Stillinger-Weber (force field) predicts that Zn7S5SeTe (R3m, #160) has a B0 of 100 GPa.
SevenNet-0 (machine-learned potential) gives SrIrFe (Imma, #74) a B0 of 74 GPa.
DFT (r2SCAN) predicts that Sc3Cu2Zn (P4/mmm, #123) has a B0 of 91 GPa.
DFT (PBEsol) predicts that Ti3Ag2 (I4/mmm, #139) has a B0 of 127 GPa.
BLYP gives MgSn3N4 (Pm-3m) a B0 of 130 GPa.
SevenNet-l3i5 (machine-learned potential) gives Sr3MnFeO7 (Cmcm, #63) (remark: not the ground state) a B0 of 116 GPa.
PET-OMAD-S+D3(BJ) (machine-learned potential) predicts that ordered Ga0.5Al0.5As (C2/m, #12) has a B0 of 65 GPa.
MACE-MPA-0 (machine-learned potential) predicts that Ti3Co4Al (P4/mmm, #123) has a B0 of 171 GPa.
Stillinger-Weber (force field) gives Cd6ZnS3Te4 (R3m, #160) a B0 of 49 GPa.
DFT (r2SCAN) gives BaPbHgO2Cl2 (Cm, #8) (with the lattice vectors of BaPbHgO2Br2) a B0 of 20 GPa.
HSE12s predicts that MgSc2Fe (P4/mmm, #123) has a B0 of 73 GPa.
MACE-MPA-0 (machine-learned potential) predicts that MnNi4 (I4/m, #87) has a B0 of 171 GPa.